First-principles data

Task: estimate the DFT (r2SCAN) result for L12 titanium trialuminide (+1.5% biaxial strain in the (001) plane, other dimensions held).
Answer: near-Fermi-level density of states (DOS, window half-width ≈ 0.2 eV) 0.567 states/eV per atom, mean Fermi velocity ⟨v$_{F}$⟩ 5.319 10⁵ m/s, E(ε) − E(0) 5.698 meV per atom and mean in-plane stress (negative in compression) 3.928 GPa

Task: estimate the WC result for AlB2-type tantalum diboride (+3.6% uniaxial strain along [11-20]).
Answer: near-Fermi-level density of states (DOS, window half-width ≈ 0.2 eV) 0.330 states/eV per atom, mean Fermi velocity ⟨v$_{F}$⟩ 8.636 10⁵ m/s, E(ε) − E(0) 16.81 meV per atom and applied uniaxial stress (σ > 0 for tension) 16.42 GPa

Q: What does DFT-PBEsol give for trigonal Nb$_{2}$W$_{7}$ (#164) (remark: doubtful)?
A: The near-Fermi-level density of states (DOS, window half-width ≈ 0.2 eV) is 0.398 states/eV per atom.

Task: estimate the DFT (LDA) result for orthorhombic V$_{2}$Ga (#63).
Answer: near-Fermi-level density of states (DOS, window half-width ≈ 0.2 eV) 0.746 states/eV per atom, G$_{Hill}$ 86.29 GPa, Young's modulus (Voigt–Reuss–Hill average) 224.6 GPa, ν$_{VRH}$ 0.301, polycrystalline longitudinal sound velocity 6.422 km s⁻¹ and v$_{t}$ (polycrystal) 3.425 km s⁻¹

Q: What does DFT (LDA) give for Sr2ZrTaO6 (Fm-3m) (-1.5% uniaxial strain along [110])?
A: The near-Fermi-level density of states (DOS, window half-width ≈ 0.2 eV) is 0.189 states/eV per atom.

Task: estimate the DFT (r2SCAN) result for cubic RuPtP (#216).
Answer: near-Fermi-level density of states (DOS, window half-width ≈ 0.2 eV) 0.329 states/eV per atom, mean Fermi velocity ⟨v$_{F}$⟩ 8.824 10⁵ m/s, G$_{Hill}$ 98.90 GPa, Young's modulus (Voigt–Reuss–Hill average) 262.7 GPa, C$_{11}$ 530.5 GPa and C$_{12}$ 117.4 GPa

Task: estimate the DFT (LDA) result for A7 phosphorus (#166) (+1% uniaxial strain along [1-100]).
Answer: near-Fermi-level density of states (DOS, window half-width ≈ 0.2 eV) 0.175 states/eV per atom and mean Fermi velocity ⟨v$_{F}$⟩ 6.256 10⁵ m/s

Q: What does DFT (r2SCAN) give for rhombohedral Pt$_{3}$CuGe$_{6}$ (#166) (+1% uniaxial strain along [0001])?
A: The near-Fermi-level density of states (DOS, window half-width ≈ 0.2 eV) is 0.315 states/eV per atom, the E(ε) − E(0) is 0.845 meV per atom and the applied uniaxial stress (σ > 0 for tension) is 1.661 GPa.

Task: estimate the WC result for IrNi3Ge2Si2 (Pm).
Answer: near-Fermi-level density of states (DOS, window half-width ≈ 0.2 eV) 0.290 states/eV per atom

Task: estimate the hybrid DFT (HSE06) result for tetragonal La$_{2}$Ni$_{3}$ZnSb$_{4}$ (#115) (-0.5% uniaxial strain along [110]) (remark: doubtful: the average over energy may be far from the value at the Fermi level itself, and can even change the other way).
Answer: near-Fermi-level density of states (DOS, window half-width ≈ 0.2 eV) 0.264 states/eV per atom

Q: What does DFT-PBEsol give for tetragonal MnFe$_{2}$Pt (#119) (remark: not the ground state)?
A: The near-Fermi-level density of states (DOS, window half-width ≈ 0.2 eV) is 1.274 states/eV per atom, the mean Fermi velocity ⟨v$_{F}$⟩ is 3.060 10⁵ m/s, the spin polarization around the Fermi energy is 15.77 %, the largest local spin magnetic moment μ$_{spin}$ is 1.820 Bohr magnetons, the magnetocrystalline anisotropy energy (MAE, easy axis positive) is -0.127 meV per atom and the MCA energy density (+ easy axis, − easy plane) is -1.762 MJ/m³.

Q: What does MS-PBEl give for tetragonal Pd$_{4}$Al (#87) (on the lattice of Ni4Al)?
A: The near-Fermi-level density of states (DOS, window half-width ≈ 0.2 eV) is 0.509 states/eV per atom.